Calculated properties

HfFeGe in No. 139 | PBEsol | magnetic moment 0.5 μB/atom
Sb2CrS6 in No. 12 | r2SCAN+rVV10 | formation energy -0.5 eV/atom
MoNi2Al in P4/mmm, (110) surface, 3.8 Å film | r2SCAN+rVV10 (remark: doubtful: it includes the strain energy of another functional's geometry) | surface energy 2.4 J/m2
MgZnGa2Al2O8 in No. 44, neutral hydrogen interstitial (H_i), 28-atom supercell, elemental reference states | LAK (remark: doubtful: it includes the strain energy of another functional's geometry) | formation energy 3.1 eV
Hf4Zr2CO2 in C2/m | r2SCAN | volume 16 Å³/atom
Ba2GaSe in Cmcm, (001) surface, 6.8 Å film | r2SCAN | surface energy 0.6 J/m2
Hf3Sn2S3Se7 in No. 156, neutral sulfur on the tin site (S_Sn) (site 2 of 2), 45 atoms/cell | HSE06+D3(BJ) | computed widest gap near the Fermi level 1.381 eV | computed gap between filled and empty levels 1.381 eV
Ca4HfNb3N8 in No. 166, nitrogen-site oxygen (O_N) (next to 3 Ca and 3 Nb), 6.25% O doping | PBEsol+DMFT | largest lasting moment of a d shell in the paramagnet 0.185 μB | largest instantaneous moment of a d shell 1.568 μB
VNi12Sb3 in No. 123 | LDA | density of states within about 0.4 eV of the Fermi level 0.878 states/eV per atom
ordered In0.5Al0.5S (100) in No. 5, 5.0-Å-thick slab | optB88-vdW | computed band gap 2.8 eV
RuRh2Ga3 in No. 164, neutral vacant gallium site (Va_Ga) (next to 7 Rh and 1 Ru), 36-atom supercell, elemental reference states | HSE06 (remark: doubtful: it includes the strain energy of another functional's geometry) | formation energy 2.8 eV
Cs4PtO4 (010) in No. 12, 13.2-Å-thick slab | SG4 (remark: doubtful: it includes the strain energy of another functional's geometry) | surface energy 0.4 J/m2
CaFePN (100) in No. 129, 3.6-Å-thick slab | HSE06 | computed band gap 0.0 eV
Ag2HfP2 in C2/m | vdW-DF3-opt2 (remark: doubtful: the average over energy may be far from the value at the Fermi level itself, and can even change the other way) | density of states within about 0.4 eV of the Fermi level 0.164 states/eV per atom
ScO2 in No. 12, scandium-site zirconium (Zr_Sc), substituted fraction x = 1/8 | r2SCAN | net spin moment of the cell 1 μB | largest spin moment on one atom 0.235 μB
inverse Heusler Fe2CoGe, cobalt-site aluminum (Al_Co), substituted fraction x = 1/8 | r2SCAN | density of states within about 0.4 eV of the Fermi level 0.518 states/eV per atom | spin polarisation near the Fermi level -21.04 % | net spin moment of the cell 44.14 μB | largest spin moment on one atom 2.840 μB